Computed values

| crystal | space group | case | functional | remark | result |
|---|---|---|---|---|---|
| (100)-oriented RhGa₃ surface | P4₂/mnm | 9.7 Å thin film | GGA-PBEsol | - | density of electronic states g(E) within roughly 0.2 eV on either side of the Fermi level 0.432 states/eV per atom |
| (110)-oriented FeIr₂Ni₈ surface | C2/m | 10.3 Å thin film | vdW-DF | - | density of electronic states g(E) within roughly 0.2 eV on either side of the Fermi level 1.451 states/eV per atom; spin polarisation in the vicinity of the Fermi level -28.18 %; largest local spin magnetic moment μ_spin 2.868 Bohr magnetons |
| NiAu2Zn | - | (110) film, about 8 Å thick | HSE | - | density of electronic states g(E) within roughly 0.2 eV on either side of the Fermi level 0.315 states/eV per atom |
| MgRuCoGe | F-43m | (110) surface, 18.8 Å film | r²SCAN | - | density of electronic states g(E) within roughly 0.2 eV on either side of the Fermi level 0.585 states/eV per atom |
| (10-10)-oriented MoPt₅ surface | P-62m | 4.1 Å thin film | r²SCAN | - | density of electronic states g(E) within roughly 0.2 eV on either side of the Fermi level 1.546 states/eV per atom |
| V | - | (111) thin film, ~8 Å thick | HSE | - | density of electronic states g(E) within roughly 0.2 eV on either side of the Fermi level 0.858 states/eV per atom |
| (11-20)-oriented Sc₂InSe surface | R-3m | 5.4 Å thin film | GGA-PBEsol | - | density of electronic states g(E) within roughly 0.2 eV on either side of the Fermi level 0.856 states/eV per atom |
| (100)-oriented Au₂CuIn surface | I4/mmm | 6.3 Å thin film | r²SCAN | - | density of electronic states g(E) within roughly 0.2 eV on either side of the Fermi level 0.311 states/eV per atom |
| GdTe2 | P4/nmm | (100) surface, 4.4 Å film | r²SCAN | doubtful | density of electronic states g(E) within roughly 0.2 eV on either side of the Fermi level 0.371 states/eV per atom; spin polarisation in the vicinity of the Fermi level -15.02 % |
| (110)-oriented Ca₃MgIn₄ surface | P4/mmm | 13.1 Å thin film | r²SCAN+D3(BJ) | doubtful: the cell's symmetry or starting geometry may have kept it from a lower structure | density of electronic states g(E) within roughly 0.2 eV on either side of the Fermi level 0.373 states/eV per atom |
| (010)-oriented ordered Zr₀.₄Ti₀.₆C surface | Immm | 8.9 Å thin film | DFT-LDA | - | density of electronic states g(E) within roughly 0.2 eV on either side of the Fermi level 0.173 states/eV per atom |
| (100)-oriented BaAg₂GaGe surface | P4/nmm | 9.1 Å thin film | r²SCAN+SOC | - | density of electronic states g(E) within roughly 0.2 eV on either side of the Fermi level 0.597 states/eV per atom |